{"compound": "Ga3Rh2Ru", "space_group": "P4/mmm", "system": "(110)-oriented surface, 8.5 Å slab", "method": "PBEsol", "computed band gap [eV]": 0.0}
{"compound": "BaSr3In2Ga2O10", "space_group": "P1", "method": "HSE06", "computed band gap [eV]": 3.1}
{"compound": "NbTaPtTe6", "space_group": "Cm", "method": "LDA", "computed band gap [eV]": 0.0}
{"compound": "Sn2In3Ag3Cu4", "space_group": "Cm", "method": "BEEF-vdW", "computed band gap [eV]": 0.0}
{"compound": "NiInO3", "space_group": "Pnma", "system": "(100)-oriented surface, 10.6 Å slab", "method": "HSE06", "remark": "doubtful", "computed band gap [eV]": 0.3}
{"compound": "ZrSnO3", "space_group": "R-3", "system": "two-dimensional structure, thickness of 2 layers", "method": "HSE06", "computed band gap [eV]": 3.2}
{"compound": "Al6Ga2Co", "space_group": "Immm", "method": "TM", "computed band gap [eV]": 0.0}
{"compound": "beta-YF3-type YbF3", "system": "(010)-oriented surface, 10.1 Å slab", "method": "r2SCAN", "computed band gap [eV]": 0.0}
{"compound": "Cu6BiSbSe8", "space_group": "Amm2", "method": "HSE06", "computed band gap [eV]": 0.0}
{"compound": "Zn2AgPt2", "space_group": "P4/mbm", "system": "(100)-oriented surface, 3.7 Å slab", "method": "HSE06", "computed band gap [eV]": 0.0}
{"compound": "ordered MoS0.6Se1.4", "space_group": "Cm", "system": "two-dimensional structure, number of layers: 1", "method": "HSE06+D3(BJ)", "computed band gap [eV]": 2.0}
{"compound": "TiGeO4", "space_group": "I-4m2", "system": "(100) surface, 9.3 Å film", "method": "HSE06", "computed band gap [eV]": 4.2}
{"compound": "Ruddlesden-Popper Cd2Rb3Cl7", "system": "(001)-oriented surface, 13.1 Å slab", "method": "HSE06", "computed band gap [eV]": 3.8}
{"compound": "Li4MgCdCo2N4", "space_group": "Pm", "method": "HSE06", "remark": "not the ground state", "computed band gap [eV]": 1.6}
{"compound": "ordered Hg0.25Zn0.75S0.25Te0.75", "space_group": "P3m1", "system": "(11-20)-oriented surface, 4.2 Å slab", "method": "HSE12s", "computed band gap [eV]": 3.2}
{"compound": "TiCo", "system": "(001) film, about 8 Å thick, with Ni for the outermost Co", "method": "HSE06", "computed band gap [eV]": 0.0}